{"formula": "tetragonal Mo3B2(110)/hexagonal Cr2AlC(10-10) interface", "xc": "r²SCAN+rVV10", "work of separation [J/m²]": 3.13, "shortest distance across [Å]": 2.22, "contact potential [eV]": 0.452}